Task: estimate the r2SCAN meta-GGA result for the Mn(Ga)-Be(i) complex in wurtzite GaN (charge +2, Cs symmetry, local vibrational mode: the 3rd highest of 7, mostly of atoms other than the defect's Be, in a phonon gap).
Answer: share of the mode's kinetic energy (on an N 1.64 Å from the defect's Be) 0.31, share of the mode's kinetic energy (on an N 1.68 Å from the defect's Be, the higher in share of 2 such) 0.22, share of the mode's kinetic energy (on an N 1.68 Å from the defect's Be, the lower in share of 2 such) 0.17 and share of the mode's kinetic energy (on the defect's Be) 0.05

Task: estimate the B3LYP-D4/C-PCM with 12 explicit outer waters result for the [La(C6H6O7)(H2O)7]⁺ cation in water (capped square antiprismatic, singlet, ligand bound by 2 carboxyl O, protonated at alcohol O and carboxyl O; ligand, in any protonation state: citrate).
Answer: mean bond length from La to the ligand's carboxyl O 2.590 Å, mean bond length from La to water 2.705 Å, number of hydrogen bonds donated to the outer waters 11 and number of hydrogen bonds accepted from the outer waters 8

Q: What does DD-PBE0 on HSE06 geometries give for Pd on Ti's site in rutile TiO2 in P42/mnm (charge -2, spin 1, about D2h symmetry, nucleus: Ti with 6 O at 1.86 to 2.03 Å, 3.53 Å from the atom with the most spin, mean of 4 alike) (remark: hardly checked against measurements for such a metal; the orbital term is left out, and may be large)?
A: The axial ⁴⁷Ti hyperfine coupling b (A∥ = a + 2b) is 0.30 MHz.

Task: estimate the r2SCAN meta-GGA result for an O atom (bonded to 2 In and 1 Zn; 3.87 Å from the defect) at an O vacancy with one H 3.2 Å away (charge -1; as H on metal; the missing O was bonded to 1 In, 1 Ga and 1 Zn; the metals nearest to the vacant site are In at 1.7 Å, In at 2.0 Å, In at 2.3 Å, Zn at 2.3 Å and Zn at 3.7 Å) in amorphous In-Ga-Zn oxide (In:Ga:Zn = 5:1:6) (remark: such values missed their lab check; a learned potential made the glass; the structure isn't a minimum in HSE06; metals trap two of the electrons, and in HSE06 such forms are almost never as stable as charge +1).
Answer: quadrupole coupling C_Q of ¹⁷O 5.34 MHz and field-gradient asymmetry η 0.19